Simulation summary

Task: estimate the r²SCAN result for LaNi (Cmcm) (+2% biaxial strain parallel to (001)).
Answer: volume 23.1 Å³/atom

Task: estimate the r²SCAN result for RbKPb2Sb2 (P3m1) (remark: doubtful).
Answer: mean electron mass 0.47 m_e